Computed values

- Cl1 F1 Fe1 (Pmmn): r²SCAN+rVV10 mass density 3.48 g/cm^3, cohesive energy of the solid 4.08 eV atom⁻¹